Relaxed structures from a DFT study of these cases:
- a 2-atom Nb cluster on bare GaAs(110)
- a single Nb adatom on bare GaAs(110)
- a 3-atom Nb cluster on bare GaAs(110)
- a 4-atom Nb cluster on bare GaAs(110)
- a 5-atom Nb cluster on bare GaAs(110)
- a 6-atom Nb cluster on bare GaAs(110)

They can include metastable forms and reference structures, such as a clean host or a free molecule. Learned potentials proposed many of the starting structures, and made any amorphous part.

A slab (As30Ga30Nb6), relaxed in r2SCAN+rVV10 with the first 24 atoms held:
66
Lattice="11.9803 0 0 0 11.2952 0 0 0 27" pbc="T T F"
As 1.997 1.584 2
As 5.99 1.584 2
As 9.984 1.584 2
As 1.997 7.231 2
As 5.99 7.231 2
As 9.984 7.231 2
Ga 0 0.396 2.671
Ga 3.993 0.396 2.671
Ga 7.987 0.396 2.671
Ga 0 6.044 2.671
Ga 3.993 6.044 2.671
Ga 7.987 6.044 2.671
Ga 1.997 2.787 4.159
Ga 5.99 2.787 4.159
Ga 9.984 2.787 4.159
As 0 4.21 4.238
As 3.993 4.21 4.238
As 7.987 4.21 4.238
Ga 1.997 8.434 4.159
Ga 5.99 8.434 4.159
Ga 9.984 8.434 4.159
As 0 9.858 4.238
As 3.993 9.858 4.238
As 7.987 9.858 4.238
As 2.043 1.261 6.06
As 9.959 1.306 6.148
Ga 11.951 5.787 6.128
Ga 4.033 5.722 6.203
As 2.011 7.129 6.237
As 5.997 1.386 6.261
Ga 7.968 5.65 6.254
As 6.021 7.136 6.275
As 9.93 7.149 6.266
Ga 4.077 11.142 6.348
Ga 7.939 11.172 6.331
Ga 11.973 11.233 6.311
Ga 2.204 2.891 7.739
As 11.965 4.197 8.023
Ga 9.782 2.688 8.076
As 4.067 4.346 8.195
Ga 5.977 2.779 8.304
As 7.97 4.279 8.26
Ga 1.94 8.436 8.368
Ga 10.042 8.449 8.424
As 4.007 9.797 8.44
As 11.968 9.968 8.419
Ga 5.954 8.222 8.537
As 7.925 9.83 8.456
Ga 0.036 6.446 9.184
As 1.865 1.501 9.746
Ga 7.763 0.428 10.063
Nb 1.748 4.221 10.146
Nb 10.524 4.284 10.264
As 9.919 1.649 10.351
As 5.734 1.723 10.532
As 2.01 6.969 10.536
As 10.069 6.979 10.549
Ga 7.979 5.326 10.61
Ga 4.156 5.403 10.576
Ga 3.979 11.182 10.561
Ga 11.971 11.169 10.612
As 6.06 6.958 10.678
Nb 0.192 2.438 11.539
Nb 3.178 2.585 11.73
Nb 0.137 5.533 11.804
Nb 2.082 0.608 12.276

A slab (As30Ga30Nb6), relaxed in r2SCAN+rVV10 with the first 24 atoms held:
66
Lattice="11.9803 0 0 0 11.2952 0 0 0 27" pbc="T T F"
As 1.997 1.584 2
As 5.99 1.584 2
As 9.984 1.584 2
As 1.997 7.231 2
As 5.99 7.231 2
As 9.984 7.231 2
Ga 0 0.396 2.671
Ga 3.993 0.396 2.671
Ga 7.987 0.396 2.671
Ga 0 6.044 2.671
Ga 3.993 6.044 2.671
Ga 7.987 6.044 2.671
Ga 1.997 2.787 4.159
Ga 5.99 2.787 4.159
Ga 9.984 2.787 4.159
As 0 4.21 4.238
As 3.993 4.21 4.238
As 7.987 4.21 4.238
Ga 1.997 8.434 4.159
Ga 5.99 8.434 4.159
Ga 9.984 8.434 4.159
As 0 9.858 4.238
As 3.993 9.858 4.238
As 7.987 9.858 4.238
As 2.032 1.259 6.053
Ga 11.94 5.788 6.127
As 9.952 1.313 6.153
Ga 4.03 5.718 6.205
As 2.007 7.121 6.231
As 5.992 1.387 6.262
Ga 7.964 5.645 6.255
As 6.014 7.131 6.272
As 9.922 7.151 6.266
Ga 4.069 11.149 6.347
Ga 7.934 11.171 6.334
Ga 11.96 11.235 6.306
Ga 2.179 2.902 7.722
As 11.95 4.223 8.037
Ga 9.785 2.692 8.089
As 4.054 4.336 8.196
Ga 5.971 2.78 8.299
As 7.965 4.272 8.261
Ga 1.947 8.433 8.348
Ga 10.059 8.43 8.439
As 4.011 9.796 8.434
As 11.977 9.957 8.401
Ga 5.967 8.227 8.533
As 7.941 9.816 8.451
Ga 11.97 6.464 9.204
As 1.844 1.506 9.72
Ga 7.768 0.412 10.078
Nb 1.785 4.224 10.128
As 9.935 1.617 10.339
Nb 10.544 4.295 10.293
As 5.733 1.715 10.517
As 1.99 6.983 10.511
Ga 3.922 11.19 10.536
Ga 7.966 5.31 10.617
Ga 4.14 5.437 10.572
As 10.027 6.971 10.612
Ga 0.001 11.139 10.601
As 6.056 6.956 10.672
Nb 0.197 2.428 11.526
Nb 3.188 2.571 11.692
Nb 0.146 5.555 11.798
Nb 2.053 0.636 12.292

A slab (As30Ga30Nb6), relaxed in r2SCAN+rVV10 with the first 24 atoms held:
66
Lattice="11.9803 0 0 0 11.2952 0 0 0 27" pbc="T T F"
As 1.997 1.584 2
As 5.99 1.584 2
As 9.984 1.584 2
As 1.997 7.231 2
As 5.99 7.231 2
As 9.984 7.231 2
Ga 0 0.396 2.671
Ga 3.993 0.396 2.671
Ga 7.987 0.396 2.671
Ga 0 6.044 2.671
Ga 3.993 6.044 2.671
Ga 7.987 6.044 2.671
Ga 1.997 2.787 4.159
Ga 5.99 2.787 4.159
Ga 9.984 2.787 4.159
As 0 4.21 4.238
As 3.993 4.21 4.238
As 7.987 4.21 4.238
Ga 1.997 8.434 4.159
Ga 5.99 8.434 4.159
Ga 9.984 8.434 4.159
As 0 9.858 4.238
As 3.993 9.858 4.238
As 7.987 9.858 4.238
As 2.033 1.233 6.057
As 9.974 1.281 6.131
Ga 11.943 5.806 6.104
Ga 4.003 5.722 6.196
Ga 7.965 5.672 6.241
As 2.005 7.15 6.248
As 5.99 1.392 6.256
As 5.995 7.134 6.276
As 9.927 7.162 6.259
Ga 0.001 11.182 6.332
Ga 7.928 11.18 6.32
Ga 4.074 11.131 6.373
Ga 2.149 2.742 7.842
Ga 9.767 2.67 8.036
As 11.936 4.211 7.986
As 4.015 4.305 8.15
As 7.989 4.291 8.226
Ga 5.984 2.822 8.27
Ga 1.988 8.474 8.39
Ga 10.022 8.502 8.377
As 7.904 9.834 8.436
Ga 5.934 8.231 8.543
As 4.024 9.859 8.522
As 0.003 9.963 8.46
Ga 0.137 6.378 9.215
Ga 7.769 0.514 9.954
As 1.821 1.526 9.962
Nb 1.779 4.234 10.047
Nb 10.511 4.239 10.218
As 9.956 1.603 10.271
As 5.801 1.803 10.486
As 2.111 6.919 10.542
As 10.169 7.018 10.476
Ga 4.301 5.241 10.557
Ga 8.024 5.321 10.591
As 6.088 6.915 10.67
Ga 11.928 11.083 10.806
Ga 3.894 11.227 10.774
Nb 3.403 2.745 11.561
Nb 0.154 2.535 11.654
Nb 0.131 5.573 11.883
Nb 1.823 4.087 12.894

A slab (As30Ga30Nb6, net moment 2 μB), relaxed in r2SCAN+rVV10 with the first 24 atoms held:
66
Lattice="11.9803 0 0 0 11.2952 0 0 0 27" pbc="T T F"
As 1.997 1.584 2
As 5.99 1.584 2
As 9.984 1.584 2
As 1.997 7.231 2
As 5.99 7.231 2
As 9.984 7.231 2
Ga 0 0.396 2.671
Ga 3.993 0.396 2.671
Ga 7.987 0.396 2.671
Ga 0 6.044 2.671
Ga 3.993 6.044 2.671
Ga 7.987 6.044 2.671
Ga 1.997 2.787 4.159
Ga 5.99 2.787 4.159
Ga 9.984 2.787 4.159
As 0 4.21 4.238
As 3.993 4.21 4.238
As 7.987 4.21 4.238
Ga 1.997 8.434 4.159
Ga 5.99 8.434 4.159
Ga 9.984 8.434 4.159
As 0 9.858 4.238
As 3.993 9.858 4.238
As 7.987 9.858 4.238
Ga 4.005 0.05 6.186
Ga 11.915 0.062 6.17
As 1.978 1.429 6.242
As 6.022 1.453 6.23
As 9.937 1.505 6.246
Ga 3.962 5.584 6.248
Ga 7.975 5.654 6.234
As 10.037 7.01 6.183
As 5.962 7.054 6.214
Ga 0.059 5.575 6.258
As 2.003 7.063 6.252
Ga 8.002 11.291 6.255
Ga 6.132 2.88 8.249
Ga 9.98 8.353 8.185
As 4.182 10.054 8.223
Ga 2.015 2.735 8.343
Ga 9.79 2.897 8.325
As 11.944 4.135 8.333
As 4.021 4.159 8.3
As 7.96 4.504 8.342
Ga 6.068 8.419 8.261
As 8.046 9.892 8.265
As 11.735 10.357 8.407
Ga 2.096 7.795 8.631
Ga 3.884 6.324 9.44
Ga 0.166 6.084 9.795
Nb 2.086 10.309 9.839
Nb 11.482 1.146 9.939
Nb 4.5 0.626 10.077
Ga 8.887 1.584 10.31
Nb 0.04 8.59 10.286
Nb 9.764 10.318 10.417
As 5.808 7.325 10.486
As 2.124 1.553 10.646
As 6.541 2.042 10.578
As 9.681 7.583 10.572
Ga 7.09 10.713 10.779
Ga 7.905 5.557 10.885
Ga 4.481 9.416 11.003
Nb 0.438 10.963 11.802
As 2.083 8.849 11.95
As 10.209 0.882 12.299

A slab (As30Ga30Nb6), relaxed in r2SCAN+rVV10 with the first 24 atoms held:
66
Lattice="11.9803 0 0 0 11.2952 0 0 0 27" pbc="T T F"
As 1.997 1.584 2
As 5.99 1.584 2
As 9.984 1.584 2
As 1.997 7.231 2
As 5.99 7.231 2
As 9.984 7.231 2
Ga 0 0.396 2.671
Ga 3.993 0.396 2.671
Ga 7.987 0.396 2.671
Ga 0 6.044 2.671
Ga 3.993 6.044 2.671
Ga 7.987 6.044 2.671
Ga 1.997 2.787 4.159
Ga 5.99 2.787 4.159
Ga 9.984 2.787 4.159
As 0 4.21 4.238
As 3.993 4.21 4.238
As 7.987 4.21 4.238
Ga 1.997 8.434 4.159
Ga 5.99 8.434 4.159
Ga 9.984 8.434 4.159
As 0 9.858 4.238
As 3.993 9.858 4.238
As 7.987 9.858 4.238
As 2.055 1.181 6.045
Ga 11.964 5.848 6.046
As 10.011 1.363 6.224
Ga 3.962 5.738 6.183
Ga 7.998 5.673 6.246
As 6.011 1.413 6.288
As 5.985 7.098 6.257
As 1.988 7.209 6.28
As 9.949 7.208 6.287
Ga 4.125 11.127 6.325
Ga 7.971 11.171 6.329
Ga 11.948 11.191 6.303
As 11.602 4.285 7.841
Ga 2.299 2.612 7.867
As 3.951 4.336 8.155
Ga 9.074 2.189 8.337
Ga 5.924 2.841 8.35
As 7.915 4.329 8.266
As 3.933 9.716 8.389
As 7.875 9.755 8.388
Ga 5.947 8.169 8.514
Ga 1.721 8.479 8.513
Ga 10.021 8.535 8.477
As 11.897 10.227 8.578
Nb 11.873 1.997 8.98
Ga 11.955 6.427 9.173
Ga 7.786 0.551 9.631
Nb 1.59 4.243 9.749
Ga 4.122 0.334 9.867
Nb 10.237 4.225 10.015
Ga 4.015 5.383 10.542
As 10.025 6.994 10.543
As 5.898 1.717 10.573
As 2.233 1.755 10.559
Ga 7.865 5.383 10.619
As 1.942 6.879 10.656
As 5.92 6.931 10.667
As 9.723 1.653 10.815
Ga 11.916 11.086 11.115
Nb 11.978 2.559 11.617
Nb 11.973 5.459 11.817
Nb 2.164 3.964 12.169

A slab (As30Ga30Nb6), relaxed in PBEsol with the first 24 atoms held:
66
Lattice="11.9803 0 0 0 11.2952 0 0 0 27" pbc="T T F"
As 1.997 1.584 2
As 5.99 1.584 2
As 9.984 1.584 2
As 1.997 7.231 2
As 5.99 7.231 2
As 9.984 7.231 2
Ga 0 0.396 2.671
Ga 3.993 0.396 2.671
Ga 7.987 0.396 2.671
Ga 0 6.044 2.671
Ga 3.993 6.044 2.671
Ga 7.987 6.044 2.671
Ga 1.997 2.787 4.159
Ga 5.99 2.787 4.159
Ga 9.984 2.787 4.159
As 0 4.21 4.238
As 3.993 4.21 4.238
As 7.987 4.21 4.238
Ga 1.997 8.434 4.159
Ga 5.99 8.434 4.159
Ga 9.984 8.434 4.159
As 0 9.858 4.238
As 3.993 9.858 4.238
As 7.987 9.858 4.238
As 2.04 1.235 6.041
As 9.948 1.29 6.143
Ga 11.934 5.817 6.118
Ga 4.028 5.734 6.197
Ga 7.973 5.661 6.248
As 2.009 7.138 6.243
As 5.998 1.39 6.263
As 6.017 7.144 6.284
As 9.917 7.182 6.279
Ga 7.929 11.157 6.344
Ga 11.962 11.219 6.326
Ga 4.086 11.141 6.356
Ga 2.192 2.912 7.677
As 11.932 4.206 8.001
Ga 9.792 2.68 8.072
As 4.061 4.345 8.196
Ga 5.987 2.791 8.294
As 7.981 4.279 8.257
Ga 1.963 8.437 8.372
As 0.007 9.96 8.448
Ga 10.063 8.413 8.51
As 4.028 9.81 8.467
As 7.939 9.812 8.475
Ga 5.964 8.212 8.564
Ga 11.891 6.504 9.124
As 1.848 1.491 9.682
Ga 7.746 0.471 10.031
Nb 1.749 4.215 10.034
Nb 10.543 4.281 10.235
As 9.946 1.645 10.365
As 5.722 1.791 10.542
As 1.94 6.934 10.484
Ga 7.958 5.278 10.61
Ga 4.106 5.422 10.556
Ga 3.923 11.23 10.557
As 6.043 6.921 10.704
As 9.987 6.907 10.699
Ga 0.033 11.155 10.655
Nb 0.223 2.453 11.487
Nb 3.235 2.608 11.602
Nb 0.129 5.526 11.735
Nb 2.078 0.746 12.299

A slab (As30Ga30Nb6), relaxed in rev-vdW-DF2 with the first 24 atoms held:
66
Lattice="11.9803 0 0 0 11.2952 0 0 0 27" pbc="T T F"
As 1.997 1.584 2
As 5.99 1.584 2
As 9.984 1.584 2
As 1.997 7.231 2
As 5.99 7.231 2
As 9.984 7.231 2
Ga 0 0.396 2.671
Ga 3.993 0.396 2.671
Ga 7.987 0.396 2.671
Ga 0 6.044 2.671
Ga 3.993 6.044 2.671
Ga 7.987 6.044 2.671
Ga 1.997 2.787 4.159
Ga 5.99 2.787 4.159
Ga 9.984 2.787 4.159
As 0 4.21 4.238
As 3.993 4.21 4.238
As 7.987 4.21 4.238
Ga 1.997 8.434 4.159
Ga 5.99 8.434 4.159
Ga 9.984 8.434 4.159
As 0 9.858 4.238
As 3.993 9.858 4.238
As 7.987 9.858 4.238
As 2.044 1.271 6.096
As 9.952 1.307 6.196
Ga 4.023 5.705 6.244
Ga 11.928 5.796 6.151
As 5.999 1.394 6.306
Ga 7.962 5.632 6.299
As 2.006 7.137 6.278
As 6.011 7.14 6.318
As 9.91 7.175 6.301
Ga 4.082 11.124 6.401
Ga 7.936 11.142 6.391
Ga 11.972 11.223 6.364
Ga 2.22 2.893 7.816
As 11.919 4.237 8.114
Ga 9.773 2.66 8.181
As 4.075 4.383 8.312
Ga 5.974 2.767 8.387
As 7.971 4.288 8.361
Ga 1.992 8.466 8.419
Ga 10.101 8.429 8.521
As 7.943 9.775 8.546
As 0.029 9.999 8.523
Ga 5.941 8.181 8.641
As 4.046 9.844 8.562
Ga 11.912 6.542 9.241
As 1.844 1.465 9.848
Ga 7.75 0.384 10.221
Nb 1.74 4.226 10.174
Nb 10.539 4.272 10.38
As 9.949 1.621 10.512
As 1.957 6.998 10.617
As 5.734 1.778 10.673
Ga 7.925 5.223 10.801
Ga 4.113 5.406 10.773
As 10.037 6.894 10.858
As 6.044 6.963 10.852
Ga 0.027 11.039 10.882
Ga 3.953 11.085 10.857
Nb 0.213 2.436 11.656
Nb 3.275 2.603 11.736
Nb 0.163 5.532 11.895
Nb 2.077 0.788 12.531

A slab (As30Ga30Nb6), relaxed in PBEsol with the first 24 atoms held:
66
Lattice="11.9803 0 0 0 11.2952 0 0 0 27" pbc="T T F"
As 1.997 1.584 2
As 5.99 1.584 2
As 9.984 1.584 2
As 1.997 7.231 2
As 5.99 7.231 2
As 9.984 7.231 2
Ga 0 0.396 2.671
Ga 3.993 0.396 2.671
Ga 7.987 0.396 2.671
Ga 0 6.044 2.671
Ga 3.993 6.044 2.671
Ga 7.987 6.044 2.671
Ga 1.997 2.787 4.159
Ga 5.99 2.787 4.159
Ga 9.984 2.787 4.159
As 0 4.21 4.238
As 3.993 4.21 4.238
As 7.987 4.21 4.238
Ga 1.997 8.434 4.159
Ga 5.99 8.434 4.159
Ga 9.984 8.434 4.159
As 0 9.858 4.238
As 3.993 9.858 4.238
As 7.987 9.858 4.238
As 2.074 1.138 6.001
Ga 11.97 5.86 6.061
As 10.036 1.367 6.236
Ga 7.999 5.692 6.233
Ga 3.945 5.756 6.169
As 6.019 1.429 6.295
As 5.978 7.105 6.26
As 1.984 7.237 6.306
As 9.947 7.229 6.309
Ga 4.156 11.119 6.33
Ga 7.976 11.18 6.34
Ga 11.965 11.174 6.315
Ga 2.231 2.569 7.83
As 11.478 4.188 7.758
As 3.878 4.319 8.123
Ga 9.019 2.181 8.322
As 7.894 4.345 8.255
Ga 5.886 2.865 8.351
As 3.926 9.719 8.393
As 7.838 9.766 8.403
Ga 5.925 8.155 8.525
Ga 10.002 8.567 8.51
Ga 1.703 8.494 8.564
As 11.88 10.267 8.624
Nb 11.806 1.949 8.924
Ga 11.856 6.415 9.064
Nb 1.48 4.256 9.649
Ga 7.707 0.566 9.652
Ga 4.093 0.38 9.825
Nb 10.191 4.237 9.975
As 2.152 1.782 10.487
Ga 3.948 5.34 10.482
As 9.972 6.978 10.544
As 5.842 1.785 10.598
Ga 7.823 5.375 10.614
As 1.855 6.819 10.625
As 5.849 6.901 10.673
As 9.685 1.687 10.786
Ga 11.873 11.175 11.137
Nb 11.923 2.612 11.598
Nb 11.873 5.425 11.742
Nb 2.11 3.956 12.051

A slab (As30Ga30Nb6), relaxed in rev-vdW-DF2 with the first 24 atoms held:
66
Lattice="11.9803 0 0 0 11.2952 0 0 0 27" pbc="T T F"
As 1.997 1.584 2
As 5.99 1.584 2
As 9.984 1.584 2
As 1.997 7.231 2
As 5.99 7.231 2
As 9.984 7.231 2
Ga 0 0.396 2.671
Ga 3.993 0.396 2.671
Ga 7.987 0.396 2.671
Ga 0 6.044 2.671
Ga 3.993 6.044 2.671
Ga 7.987 6.044 2.671
Ga 1.997 2.787 4.159
Ga 5.99 2.787 4.159
Ga 9.984 2.787 4.159
As 0 4.21 4.238
As 3.993 4.21 4.238
As 7.987 4.21 4.238
Ga 1.997 8.434 4.159
Ga 5.99 8.434 4.159
Ga 9.984 8.434 4.159
As 0 9.858 4.238
As 3.993 9.858 4.238
As 7.987 9.858 4.238
As 2.057 1.193 6.105
Ga 0.018 5.814 6.132
As 10.025 1.356 6.232
As 6.021 1.446 6.342
Ga 3.949 5.708 6.267
Ga 8.014 5.664 6.294
As 5.987 7.084 6.3
As 1.998 7.239 6.292
As 9.981 7.195 6.317
Ga 11.95 11.151 6.33
Ga 4.153 11.123 6.382
Ga 7.963 11.144 6.385
Ga 2.213 2.776 7.851
As 11.842 4.254 7.992
Ga 9.079 2.175 8.347
Ga 5.881 2.898 8.43
As 7.957 4.352 8.374
As 3.881 4.452 8.409
Ga 10.052 8.537 8.496
Ga 1.788 8.601 8.463
As 4.028 9.693 8.477
As 7.86 9.694 8.463
As 11.903 10.265 8.629
Ga 5.981 8 8.662
Nb 11.912 1.811 8.979
Ga 7.813 0.511 9.724
Ga 0.889 6.647 9.713
Ga 4.119 0.298 10.045
Nb 10.341 4.048 10.02
Nb 1.57 4.084 10.052
As 10.371 6.94 10.428
As 5.924 1.757 10.692
As 2.026 1.512 10.775
As 9.889 1.486 10.852
Ga 8.052 5.294 10.868
As 5.997 6.767 10.878
Ga 4.345 4.776 11.12
Ga 11.923 10.93 11.443
Nb 11.633 5.243 11.947
Nb 11.901 2.555 12.027
As 2.088 6.112 11.979
Nb 2.252 3.581 12.464
